Calculated properties

Q: What does r2SCAN give for a zinc dopant on an iridium site in CsCl-type IrAl (1/16 substitution)?
A: The substitution energy is 2.01 eV.

Task: estimate the rev-vdW-DF2 result for a sheet of Mo2ReS4Se2 (Cm) (1 layer).
Answer: work function Φ 4.25 eV

Q: What does GW (G0W0 from r2SCAN) give for ScInS$_3$ (P2$_1$/m, no. 11)?
A: The computed direct band gap is 3.437 eV.

Task: estimate the HSE06 result for the Bi$_2$AsS$_2$(010) surface (C2/m, no. 12) (slab thickness = 6.1 Å).
Answer: computed E$_g$ 1.03 eV

Task: estimate the SevenNet-l3i5 (machine-learned potential) result for a neutral Cd vacancy (site 3 of 3) in CdZnS2 (P3m1) (36-atom cell, from the pure elements).
Answer: formation energy E$_f$ 3.27 eV

Q: What does PBEsol give for a copper dopant on an iridium site in Ir$_2$ZnAl (P4/mmm, no. 123) (1/16 substitution)?
A: The length of lattice vector a is 2.981 Å, the unit cell dimension c is 5.992 Å, the average distance from the impurity site to the 8 nearest atoms is 2.589 Å and the ΔV/V (per-atom volumes) is -0.203 %.

Task: estimate the r2SCAN+rVV10 result for IrIn$_2$ (I4/mcm, no. 140).
Answer: ΔH$_f$ -0.23 eV/atom

Task: estimate the r2SCAN result for a (11$\bar{2}$0) surface slab of Mo$_2$C (~10 Å thick, outermost Mo replaced by Ti).
Answer: net magnetic moment μ 0.09 μ_B/atom

Task: estimate the r2SCAN result for a copper dopant on a cobalt site in CsCl-type CoSi (Pm$\bar{3}$m, no. 221) (1/16 substitution).
Answer: electronic density of states near the Fermi level (within about 0.4 eV) 0.469 states/eV per atom, spin polarisation of the electronic states near the Fermi level -58.34 %, cell spin magnetic moment 12.92 Bohr magnetons and largest local magnetic moment (spin contribution) 0.984 Bohr magnetons

Q: What does r2SCAN give for a mercury dopant on a magnesium site in MgLa$_2$Cu$_4$Si$_3$ (P$\bar{4}$m2, no. 115) (1/4 substitution)?
A: The substitution energy is 0.27 eV.

Task: estimate the PBEsol result for the PtAg(010) surface (Pmmn, no. 59) (slab thickness = 9.4 Å).
Answer: computed E$_g$ 0.00 eV

Q: What does PBEsol give for a neutral cobalt antisite on the copper site in CoCu$_2$Al$_4$ (R$\bar{3}$m, no. 166) (28 atoms per supercell)?
A: The electronic density of states near the Fermi level (within about 0.4 eV) is 0.507 states/eV per atom, the spin polarisation of the electronic states near the Fermi level is -12.87 %, the cell spin magnetic moment is 2.616 Bohr magnetons and the largest local magnetic moment (spin contribution) is 0.681 Bohr magnetons.

Task: estimate the HSEsol result for Zn$_2$SnSeS$_3$ (Cm, no. 8) (remark: doubtful: it includes the strain energy of another functional's geometry).
Answer: ΔE$_{mix}$ vs. P$\bar{4}$2m Zn$_2$SnSe$_4$ and P$\bar{4}$2m Zn$_2$SnS$_4$ 2.677 meV/atom

Q: What does LDA give for the Mg$_2$InBi(100) surface (Pmmn, no. 59) (slab thickness = 13.3 Å) (remark: doubtful: the cells may differ in a second way, such as a distortion that only some of them made, so their differences needn't come from the stated change)?
A: The electronic density of states near the Fermi level (within about 0.2 eV) is 0.481 states/eV per atom.

Q: What does PBEsol give for the (010) surface of MgZrNi2 (Amm2) (8.4 Å film)?
A: The work function Φ is 3.83 eV.

Task: estimate the PET-MAD-S 1.6 (machine-learned potential) result for a neutral Hg-on-Zn antisite (site 1 of 4) in MgHgZn4S6 (P3m1) (36-atom cell, from the pure elements).
Answer: formation energy E$_f$ 1.62 eV

Q: What does vdW-DF3-opt1 give for Sr$_2$RhPtN (P4/mmm, no. 123) (remark: doubtful: it includes the strain energy of another functional's geometry)?
A: The ΔH$_f$ is -0.71 eV/atom.

Task: estimate the PBEsol result for the La$_2$FePdO$_6$(11$\bar{2}$0) surface (R$\bar{3}$, no. 148) (slab thickness = 8.5 Å) (remark: not the ground state).
Answer: EA 4.82 eV

Task: estimate the HSE06 result for Ti3CoAl8 (P2/m).
Answer: electronic density of states near the Fermi level (within about 0.4 eV) 0.326 states/eV per atom

Task: estimate the r2SCAN result for the Fe$_5$Co$_3$PdNi(110) surface (P4mm, no. 99) (slab thickness = 7.6 Å).
Answer: work function Φ 4.75 eV

Q: What does PBEsol give for TiVO$_4$ (Pmc2$_1$, no. 26)?
A: The net magnetic moment μ is 0.16 μ_B/atom.

Q: What does HSE06 give for a neutral missing tin atom (next to 1 Ge and 3 Sn) in ordered Sn$_{0.5}$Ge$_{0.25}$Si$_{0.25}$ (P6$_3$mc, no. 186) (32 atoms per supercell)?
A: The electronic density of states near the Fermi level (within about 0.4 eV) is 0.230 states/eV per atom.

Q: What does HSE06 give for the CaLa$_2$ThN$_4$(100) surface (I4/mmm, no. 139) (slab thickness = 7.7 Å)?
A: The average nearest-neighbour interatomic distance is 2.445 Å, the slab thickness between the outermost nuclei is 5.152 Å and the separation of the closest pair of atoms is 2.378 Å.

Q: What does GW (G0W0 from r2SCAN) give for LiScC2O6 (R-3)?
A: The computed widest band gap in the vicinity of the Fermi level is 7.272 eV and the computed energy gap between occupied and unoccupied states is 7.272 eV.